DFT results

PET-OMAD-S (machine-learned potential) gives Zr4SiN5 [R-3m, rhombohedral] a bulk modulus B0 of 245 GPa.
MACE-MPA-0 (machine-learned potential) predicts that Ti3VFe4 [P4/mmm, tetragonal] has a bulk modulus B0 of 172 GPa.
HSEsol gives BaRuO3 (barium ruthenate) [P2_1/m, monoclinic] a bulk modulus B0 of 143 GPa.
Measurements on Mg2GeO4 (olivine, Pnma) find a bulk modulus of 122.6 GPa (298 K). rigid-ion Morse (force field) gives Mg2GeO4 (magnesium orthogermanate) [I-42d, tetragonal] a bulk modulus B0 of 104 GPa.
DFT (LDA) gives TiRuRhTl [F-43m] a bulk modulus B0 of 216 GPa.
DFT-r2SCAN predicts that Ag7Ge [Fm-3m, cubic] (with the lattice vectors of Pd7Ge) has a bulk modulus B0 of 220 GPa.
PET-MAD-S 1.6 (machine-learned potential) gives Ba2Sc2O5 [P4/mmm, tetragonal] (pressure: 20 GPa) a bulk modulus B0 of 190 GPa.
PET-OMat-S (machine-learned potential) gives Hf5CoZn4 [P4/mmm, tetragonal] a bulk modulus B0 of 121 GPa.
SevenNet-0 (machine-learned potential) gives SrAu3Al2 [P6/mmm, hexagonal] a bulk modulus B0 of 87 GPa.
MACE-MPA-0 (machine-learned potential) gives RbCoGaF6 [P-31c, trigonal] a bulk modulus B0 of 32 GPa.
DFT (LDA) gives Ba2SrAlO [P4/mmm, tetragonal] (with the lattice vectors of Ba2SrInO) a bulk modulus B0 of 41 GPa.
DFT-PBEsol predicts that TiCrN [P4/nmm, tetragonal] has a bulk modulus B0 of 278 GPa.
DFT-HSE06 gives Nb3TaMo4 [P4/mmm, tetragonal] a bulk modulus B0 of 239 GPa.
DFT-r2SCAN gives ZrRu2N [P4/nmm, tetragonal] (with the lattice vectors of ZrNb2N) (remark: doubtful) a bulk modulus B0 of 105 GPa.
PET-OMat-S (machine-learned potential) predicts that Ta4CoNi3Si4 [Pmm2] (remark: doubtful: the cell is unstable against strain in DFT) has a bulk modulus B0 of 166 GPa.
PET-OMat-S (machine-learned potential) predicts that Co5PtAl6 [Cmmm, orthorhombic] has a bulk modulus B0 of 170 GPa.
DFT-PBEsol predicts that MgPd4Zn3 [P4/mmm, tetragonal] has a bulk modulus B0 of 149 GPa.
BEEF-vdW predicts that Lu2Ni2O7 [Fd-3m, cubic] has a bulk modulus B0 of 181 GPa.
DFT-PBEsol predicts that Fe6AlGaSi4 [P6/mmm, hexagonal] has a bulk modulus B0 of 182 GPa.
PET-OMat-S (machine-learned potential) gives CoPt2Al2 [Imm2, orthorhombic] a bulk modulus B0 of 170 GPa.
PET-MAD-S 1.6 (machine-learned potential) gives Ba3GeAlSn2 [Imm2, orthorhombic] a bulk modulus B0 of 34 GPa.
PET-OMat-S (machine-learned potential) predicts that VPdPt [Fmm2] has a bulk modulus B0 of 206 GPa.
DFT (LDA) predicts that LaHg2Cd [Fm-3m, cubic] has a bulk modulus B0 of 76 GPa.
MACE-MPA-0 (machine-learned potential) gives Cd2Zn5S7 [R3m, rhombohedral] a bulk modulus B0 of 63 GPa.